First-principles data

At the r2SCAN level, the He interstitial in tungsten (W) (#223) (most stable position, He coordination: 4 W) (remark: rough, from a coarse k-mesh) shows a relaxation volume of 5.2 Å³.

According to HSE06 ΔSCF, a Si atom (bonded to 3 C at 1.89 to 1.97 Å and 1 Si at 2.59 Å; 1.9 Å from the defect's centre; 1.9 Å into the 4H-SiC from the interface) at a C vacancy (charge -2; 3.7 Å into the 4H-SiC from the interface) in a stack of SiO2-covered 4H-SiC(1-100) (remark: atoms' shifts narrowly missed their lab check; one small model of the interface; the frozen core made Si's shifts 12% too large in test molecules) has a core-level Si 2p binding-energy shift (relative to the same atom without the defect) of -2.03 eV.

According to RPBE//rev-vdW-DF2, adsorbed CH2CCHC(CH2)O → adsorbed CH2CCHCCH2 + adsorbed O on η2-CuAl(001) with Al/Cu termination, lattice axes labelled so that b < c < a (remark: a much lower path may exist) has an activation barrier from the adsorbed reactant of 1.68 eV.

According to r²SCAN+rVV10//rev-vdW-DF2, the F adatom on Si-precovered tetragonal WSi2(112) (Si termination plus 16.9 Si adatoms/nm²) (surface cell area 1.24 nm²) (remark: the same calculation in rev-vdW-DF2 missed its lab check on clean surfaces; the surface itself rearranges; the layer rearranges into a lower form than its reference; the layer has a lower arrangement that the search missed) has an adsorption energy (negative if bound) of -5.68 eV.

According to r²SCAN+rVV10, an O atom (bonded to C and Ti, and to Si of the surface; one of 2 alike) of intact adsorbed Ti(OiPr)4 on bare β-Si3N4(0001) (coverage 0.67 per nm²) (remark: the surface is metastable, as it has a lower form) has a bond length O-C of 1.50 Å, a bond length O-Ti of 2.06 Å, a bond length O-Si (to the surface) of 1.73 Å and a height above the adsorbate-free surface's top heavy atom of 1.2 Å.

According to r²SCAN molecular dynamics, the recoil ejection of O from the surface of bare Cu2O(111) slab (single recoil event of 7.456 eV, O knocked outward at 0° to the surface normal, starting 1.14 Å below the highest atom, 4 O-Cu bonds to the substrate, 1.24 nm² supercell at 0 K) has a magnetic moment within the O's atomic spheres (at 5.78 fs) of 0.00 μB, a magnetic moment within the O's atomic spheres (at 11.86 fs) of 0.00 μB, a magnetic moment within the O's atomic spheres (at 17.33 fs) of 0.00 μB, a magnetic moment within the O's atomic spheres (at 25.28 fs) of 0.26 μB, a magnetic moment within the O's atomic spheres (at 36.19 fs) of 1.17 μB and a magnetic moment within the O's atomic spheres (at 48.06 fs) of 1.31 μB.

According to r2SCAN, vacancy-mediated Pt diffusion in Mo3Al (#223) (substitutional on the Mo site, paired with V_Mo) (remark: not checked against measurements; an upper bound; activation energies built on it missed their lab check) has a migration barrier (along [010]) of 3.47 eV, a upper bound on the migration barrier (in all three dimensions) of 3.79 eV and a top of the highest hop in which the guest moves (above the lowest guest-vacancy pair) of 2.74 eV.

At the transition-state theory with Eckart tunneling on ωB97M-V//ωB97X-D3(BJ) level, the vapor-phase ligand metathesis of MoOCl3 with Zn(C2H5)2 giving MoO(C2H5)Cl2 and Zn(C2H5)Cl (remark: not checked against measurements; a lower saddle may exist; overstated, as the saddle lies below the reactants) shows a log10 of the reaction probability per collision (100 °C, high-pressure limit) of -4.5, a log10 of the reaction probability per collision (200 °C, high-pressure limit) of -5.0, a log10 of the reaction probability per collision (300 °C, high-pressure limit) of -5.4 and a log10 of the reaction probability per collision (400 °C, high-pressure limit) of -5.6.

At the r²SCAN+rVV10 level, the band of the bend of OH bonded to In (mixed with the torsion of OH bonded to Si; the higher in wavenumber of 2 such; one mode per cell) at the reacting site after the step In-O-H* + HfCl4 → In-O-HfCl3* + HCl (earlier: InMe3 binds at O-H and loses Me as CH4, then H2O replaces the grafted group's Me with OH, releasing CH4 (twice)) on α-cristobalite SiO2(101) with 4.9 single silanols per nm² (1.6 nm² cell) (remark: not checked against measurements; the product may have lower forms) shows an infrared intensity (per cell, field normal to the surface) of 18 km/mol.

At the r2SCAN level, Si-site Hf impurity at the 30-degree Shockley partial dislocation in silicon (Si) (#227) (Burgers vector 1/6⟨112⟩, line along ⟨110⟩, glide plane (111), core structure: glide set, with its core atoms paired along the line, one defect per 15.4 Å of line) shows a distance from Hf to its nearest atom (at the core, charge 0) of 2.55 Å, a Löwdin charge of Hf (at the core, charge 0) of 0.49 e, a distance of its best site from the core's centre (charge 0) of 1.3 Å and an excess Voronoi volume of its best site in the clean core (charge 0) of 1.1 %.

According to r²SCAN+rVV10//rev-vdW-DF2, the splitting of surface-bound Si3H8 into adsorbed SiH3SiHSiH3 and one hydrogen adatom on the silicon-terminated (110) face of Mo3Si precovered with 5.9 iodine atoms per square nanometer (surface cell area 1.35 nm²) (remark: not checked against measurements; it may split as it lands; an adsorbate has partly split) has a reaction energy (each species adsorbed separately) of 0.74 eV.

According to r²SCAN molecular dynamics, one impact of a neutral 50 eV Ar atom on bare TiN(100) slab (incident at 75° from the normal, on a line that passes 1.24 Å from N at the top and 1.97 Å from Ti 0.2 Å below the top, slab at 0 K, at the moment of the greatest force on the projectile) (remark: one trajectory, not a mean) has a force on the projectile of 11.8 eV/Å, a distance from the projectile to the nearest N atom of 1.91 Å, a depth of the projectile (below the host's highest atom, negative above it) of -1.75 Å and a kinetic energy of the projectile of 43.80 eV.